Computed values

We ran GLLB-SC on Mg2CdZnS4 [Cm, #8] and found that its theoretical band gap is 3.80 eV.
When NaAgTe [Cmme, #67] is calculated with HSE06, the theoretical band gap is 2.55 eV.